| Crystal | Symmetry | Case | Theory | Remark | Total net spin on hafnium atoms [electrons] | Total net spin on nitrogen atoms [electrons] | Total net spin on oxygen atoms [electrons] |
|---|---|---|---|---|---|---|---|
| HfO2 | Pca21 | N on O's site next to N on O's site, charge +3, spin 1/2, on the O site with 3 Hf at a mean 2.10 Å and the O site with 4 Hf at a mean 2.18 Å, about C1 symmetry | r²SCAN on HSE06 geometries | the electron may be partly the host's own | 0.10 | 0.76 | 0.14 |